Calculated properties

Calculations on Rh(111) with adsorbed CH2 and no other surface species or termination layer (coverage 1.01 per nm², intact) with r2SCAN+rVV10 (remark: at best metastable, as a reacted form is lower in r2SCAN+rVV10) yield a deformation energy of the surface of 0.16 eV, a deformation energy of the adsorbate of 0.65 eV, an interaction energy of the deformed adsorbate and surface of -5.13 eV, a nonlocal dispersion term of the adsorption energy of -0.18 eV, a zero-point energy change on adsorption of 0.12 eV and a highest harmonic wavenumber of the adsorbate of 3039 cm-1.
Calculations on EtOH adsorbed on a free monolayer of MoS2, with one top S in 16 missing (coverage 0.72 per nm², intact) with r2SCAN+rVV10 yield a deformation energy of the surface of 0.00 eV, a deformation energy of the adsorbate of 0.00 eV, an interaction energy of the deformed adsorbate and surface of -0.36 eV and a nonlocal dispersion term of the adsorption energy of -0.22 eV.
With r2SCAN+rVV10, we obtain for atomic H adsorbed on Si(100)-(2×1), with one H on each dimer atom (coverage 0.85 per nm²) (remark: a bond of the surface opens) a deformation energy of the surface of 2.28 eV, an interaction energy of the deformed adsorbate and surface of -3.59 eV, a nonlocal dispersion term of the adsorption energy of -0.03 eV, a zero-point energy change on adsorption of 0.21 eV and a highest harmonic wavenumber of the adsorbate of 2114 cm-1.
With r2SCAN+rVV10, we obtain for BEt3 adsorbed on α-cristobalite SiO2(101) with 4.9 single silanols per nm² (coverage 0.61 per nm², intact) a deformation energy of the surface of 0.08 eV, a deformation energy of the adsorbate of 0.14 eV, an interaction energy of the deformed adsorbate and surface of -0.77 eV and a nonlocal dispersion term of the adsorption energy of -0.37 eV.
Calculations on Zr(NMe2)4 adsorbed on Si0.5Ge0.5(100)-(2×1), with one H on each dimer atom (coverage 0.82 per nm², intact) with r2SCAN+rVV10 (remark: one random arrangement of the alloy) yield a deformation energy of the surface of 0.01 eV, a deformation energy of the adsorbate of 0.03 eV, an interaction energy of the deformed adsorbate and surface of -0.71 eV and a nonlocal dispersion term of the adsorption energy of -0.54 eV.
With r2SCAN+rVV10, we obtain for CF4 on a chlorinated rutile TiO2(110) slab with 2.6 terminal and 2.6 bridging Cl per square nanometre (coverage 0.87 per nm², intact) a deformation energy of the surface of 0.02 eV, a deformation energy of the adsorbate of 0.02 eV, an interaction energy of the deformed adsorbate and surface of -0.53 eV, a nonlocal dispersion term of the adsorption energy of -0.29 eV, a zero-point energy change on adsorption of 0.02 eV and a highest harmonic wavenumber of the adsorbate of 1288 cm-1.
With r2SCAN+rVV10, we obtain for clean β-Si3N4(10-10) with an adsorbed H atom (coverage 0.76 per nm²) a deformation energy of the surface of 0.98 eV, an interaction energy of the deformed adsorbate and surface of -4.85 eV, a nonlocal dispersion term of the adsorption energy of 0.01 eV, a zero-point energy change on adsorption of 0.24 eV and a highest harmonic wavenumber of the adsorbate of 2229 cm-1.
Calculations on tBuCOOH adsorbed on bare Cu2O(111) (coverage 0.81 per nm², intact) with r2SCAN+rVV10 yield a deformation energy of the surface of 0.45 eV, a deformation energy of the adsorbate of 0.32 eV, an interaction energy of the deformed adsorbate and surface of -2.53 eV and a nonlocal dispersion term of the adsorption energy of -0.35 eV.
With r2SCAN+rVV10, we obtain for Mo(CO)6 adsorbed on TiN(111), with a full layer of O in the places of the next N (coverage 1.08 per nm², intact) (remark: an idealized termination) a deformation energy of the surface of 0.00 eV, a deformation energy of the adsorbate of 0.01 eV, an interaction energy of the deformed adsorbate and surface of -0.47 eV and a nonlocal dispersion term of the adsorption energy of -0.40 eV.
With r2SCAN+rVV10, we obtain for SiMe3(NEt2) adsorbed on bare Co(0001) (coverage 0.68 per nm², intact) (remark: at best metastable, as a reacted form is lower in r2SCAN+rVV10) a deformation energy of the surface of 0.16 eV, a deformation energy of the adsorbate of 0.31 eV, an interaction energy of the deformed adsorbate and surface of -1.48 eV and a nonlocal dispersion term of the adsorption energy of -0.80 eV.
With r2SCAN+rVV10, we obtain for 2,3-dimethyl-1,3-butadiene adsorbed on hydroxylated α-Al2O3(0001), with 15.3 bridging OH per nm² (coverage 0.73 per nm², intact) a deformation energy of the surface of 0.02 eV, a deformation energy of the adsorbate of 0.01 eV, an interaction energy of the deformed adsorbate and surface of -0.73 eV and a nonlocal dispersion term of the adsorption energy of -0.37 eV.
With r2SCAN+rVV10, we obtain for imidazole adsorbed on bare Cu(111) (coverage 1.14 per nm², intact) a deformation energy of the surface of 0.08 eV, a deformation energy of the adsorbate of 0.04 eV, an interaction energy of the deformed adsorbate and surface of -1.15 eV and a nonlocal dispersion term of the adsorption energy of -0.32 eV.